DFT results

crystal & system & functional & remark & net Bader charge on the molecule [e] & largest bond distance within the molecule [Å] & maximum displacement d$_{max}$ of any glass atom [Å] & E$_{strain}$ (glass) [eV] \\
\hline
hydrogen-free silicon oxycarbide glass with 9 atomic percent carbon (simulated as Si$_{42}$C$_{10}$O$_{64}$) & one CH4 molecule, transition state at the bottleneck of one cell, in a ring of 12 Si, 1 C and 11 O atoms, centered 2.7 Å from the nearest atom of the unperturbed glass, shortest contact H–O 2.16 Å & r2SCAN+rVV10 & the glass is a bond-switching model & 0.03 & 1.092 & 0.19 & 0.05 \\
amorphous SiO2 with one OH group to six Si (modelled as Si36O75H6) & one CH4 molecule, at one cell's bottleneck, in a ring of 7 Si and 7 O atoms, centred 2.1 Å from the nearest atom of the undisturbed glass, closest contact H to O 2.04 Å, at the transition state & r2SCAN+rVV10 & the glass is a bond-switching model; counted from a lower form of the glass; a lower path may be missing & 0.01 & 1.088 & 1.38 & 0.83 \\